Calculated properties

According to r²SCAN on HSE06 geometries, Va_O-Al_Hf in baddeleyite-type HfO2 (charge +2, spin 1/2, on the O site with 3 Hf at a mean 2.08 Å, about C1 symmetry, nucleus: O with 1 Al at 1.85 Å and 2 Hf at 2.08 to 2.18 Å, 2.39 Å from the atom with the most spin) (remark: in a test radical the isotropic part was over 25% off the all-electron value) has a ¹⁷O isotropic hyperfine coupling constant of -38.1 MHz and a uniaxial hyperfine constant b of the oxygen-17 nucleus (A∥ = a + 2b) of -23.1 MHz.
At the PBEsol on HSE06 geometries level, W on In's site next to a vacancy of Ga in InGaZnO4 (P2/m) (Ga and Zn ordered in rows, charge +1, spin 1/2, on the In site with 6 O at a mean 2.19 Å, about C1 symmetry, nucleus: O with 2 Ga at 1.88 to 1.91 Å and 1 Zn at 2.00 Å, 2.59 Å from the atom with the most spin) (remark: not fully relaxed) shows a ¹⁷O isotropic hyperfine coupling constant of -2.32 MHz, a uniaxial hyperfine constant b of the oxygen-17 nucleus (A∥ = a + 2b) of -8.68 MHz, a ¹⁷O nuclear quadrupole coupling e²Qq/h of 4.49 MHz and a Voronoi spin population of the atom of 0.051 electrons.
At the PBEsol on HSE06 geometries level, Va_O-C_Si in alpha-quartz SiO2 (#154) (charge -1, spin 1/2, about C1 symmetry, nucleus: O with 2 Si at 1.60 to 1.62 Å, 2.81 Å from the atom with the most spin) shows a ¹⁷O isotropic hyperfine coupling constant of -11.1 MHz, a uniaxial hyperfine constant b of the oxygen-17 nucleus (A∥ = a + 2b) of -3.31 MHz, a ¹⁷O nuclear quadrupole coupling e²Qq/h of -4.75 MHz and a Voronoi spin population of the atom of 0.023 electrons.
According to HSE, N_O-N_O in alpha-Al2O3 (#167) (charge +2, spin 1, about C1 symmetry, nucleus: O with 4 Al at 1.85 to 2.01 Å, 3.24 Å from the atom with the most spin) has a ¹⁷O isotropic hyperfine coupling constant of -5.53 MHz, a uniaxial hyperfine constant b of the oxygen-17 nucleus (A∥ = a + 2b) of -2.48 MHz, a ¹⁷O nuclear quadrupole coupling e²Qq/h of 2.31 MHz, a quadrupolar asymmetry parameter ηQ of 0.40, a Voronoi spin population of the atom of 0.026 electrons and a Ns↑ − Ns↓ in the atom's PAW sphere of 0.001 electrons.
According to r²SCAN on HSE06 geometries, interstitial N in monoclinic ZrO2 (P21/c) (charge +2, spin 1/2, about C1 symmetry, nucleus: O with 1 N at 1.36 Å and 3 Zr at 2.26 to 2.44 Å, 1.36 Å from the atom with the most spin) (remark: in a test radical the isotropic part was over 25% off the all-electron value) has a ¹⁷O isotropic hyperfine coupling constant of -22.4 MHz and a uniaxial hyperfine constant b of the oxygen-17 nucleus (A∥ = a + 2b) of -22.6 MHz.
At the HSE level, Va_Zr-Va_O in monoclinic ZrHfO4 (#7) (polar orthorhombic phase, Hf and Zr in alternate (001) planes, charge -1, spin 1/2, on the O site with 1 Hf and 2 Zr at a mean 2.11 Å, about C1 symmetry, nucleus: O with 2 Hf at 2.10 to 2.11 Å and 1 Zr at 2.11 Å, 2.7 Å from the atom with the most spin) (remark: this charge is never the stable one) shows a ¹⁷O isotropic hyperfine coupling constant of -5.85 MHz, a uniaxial hyperfine constant b of the oxygen-17 nucleus (A∥ = a + 2b) of -3.84 MHz, a ¹⁷O nuclear quadrupole coupling e²Qq/h of 1.29 MHz, a quadrupolar asymmetry parameter ηQ of 0.41, a Voronoi spin population of the atom of 0.020 electrons and a Ns↑ − Ns↓ in the atom's PAW sphere of 0.001 electrons.